{"formula": "Pb2SnNb3O9", "sg": "P4/mmm", "case": "+4.5% shear strain between [001] and [100]", "xc": "WC", "density of states within about 0.4 eV of the Fermi level [states/eV per atom]": 0.335}
{"formula": "NbReS2Te2", "sg": "No. 31", "case": "under biaxial strain of +2.4% in the (001) plane", "xc": "LDA", "density of states within about 0.4 eV of the Fermi level [states/eV per atom]": 0.472, "energy relative to the unstrained cell [meV/atom]": 12.79, "mean in-plane stress, positive in tension [GPa]": 4.079}
{"formula": "HfTi2Nb3C5N", "sg": "Cm", "case": "+2.25% shear strain between [001] and [010]", "xc": "r²SCAN", "density of states within about 0.4 eV of the Fermi level [states/eV per atom]": 0.283, "energy relative to the unstrained cell [meV/atom]": 3.831, "shear stress [GPa]": 4.940}
{"formula": "Sn4S3SeTe4", "sg": "P3m1", "case": "+5.4% shear strain between [11-20] and [1-100]", "xc": "PBE+D3(BJ)", "remark": "doubtful: the average over energy may be far from the value at the Fermi level itself, and can even change the other way", "density of states within about 0.4 eV of the Fermi level [states/eV per atom]": 0.401}
{"formula": "NiPt6Si", "sg": "No. 123", "xc": "GGA-PBE", "density of states within about 0.4 eV of the Fermi level [states/eV per atom]": 1.110}
{"formula": "CdMnSe2", "sg": "R-3m", "xc": "RPBE", "density of states within about 0.4 eV of the Fermi level [states/eV per atom]": 0.123, "largest spin moment on one atom [μB]": 4.296}
{"formula": "Ta5TiC6", "sg": "C2/m", "xc": "GGA-PBEsol", "density of states within about 0.4 eV of the Fermi level [states/eV per atom]": 0.310}
{"formula": "MnMoN2", "sg": "No. 187", "case": "under biaxial strain of -1% in the (11-20) plane", "xc": "GGA-PBEsol", "density of states within about 0.4 eV of the Fermi level [states/eV per atom]": 0.479, "largest spin moment on one atom [μB]": 1.945, "energy relative to the unstrained cell [meV/atom]": 4.060, "mean in-plane stress, positive in tension [GPa]": -7.309}
{"formula": "CGe2", "sg": "No. 156", "case": "same cell size and shape as Si2C", "xc": "GGA-PBEsol", "density of states within about 0.4 eV of the Fermi level [states/eV per atom]": 0.128}
{"formula": "Hf3NbO8", "sg": "No. 115", "xc": "LDA", "density of states within about 0.4 eV of the Fermi level [states/eV per atom]": 0.258}
{"formula": "ordered WTaS1.5Se2.5", "sg": "No. 156", "case": "same cell size and shape as W2Ti2S3Se5", "xc": "vdW-DF-cx", "density of states within about 0.4 eV of the Fermi level [states/eV per atom]": 0.346}
{"formula": "N8Nb3Ti4Zr", "sg": "No. 160", "xc": "MS2", "density of states within about 0.4 eV of the Fermi level [states/eV per atom]": 0.402}
{"formula": "CuGa8Y2", "sg": "No. 123", "case": "uniaxial ε_[100] = +1%, ε⊥ = 0", "xc": "r²SCAN", "density of states within about 0.4 eV of the Fermi level [states/eV per atom]": 0.352, "energy relative to the unstrained cell [meV/atom]": 0.712, "uniaxial stress, positive in tension [GPa]": 1.228}
{"formula": "ordered TiS0.5SeTe0.5", "sg": "No. 156", "xc": "r²SCAN", "density of states within about 0.4 eV of the Fermi level [states/eV per atom]": 0.445}
{"formula": "Ga3N8PSc4", "sg": "No. 6", "xc": "r²SCAN", "density of states within about 0.4 eV of the Fermi level [states/eV per atom]": 0.140}
{"formula": "VTaGe4", "sg": "Pmc21", "case": "-1% uniaxial strain along [001]", "xc": "GGA-PBE", "density of states within about 0.4 eV of the Fermi level [states/eV per atom]": 0.579}